{"compound": "V₅Si₃N", "space_group": "P6₃/mcm, no. 193", "method": "r2SCAN", "V 3d contribution to N(EF) in states per eV per V atom": 1.06, "Si 3p contribution to N(EF) in states per eV per Si atom": 0.049, "N 2p contribution to N(EF) in states per eV per N atom": 0.070}
{"compound": "C₂₀H₁₇NO₂", "space_group": "P1, no. 1", "method": "r²SCAN+rVV10 shifted to the HSE06 gap", "589 nm refractive index along an indicatrix axis inclined at 12° to a": 1.56, "principal refractive index at 589 nm (28° from b)": 2.10, "index of refraction at 589 nm for light polarized 41° from the c-axis": 2.27}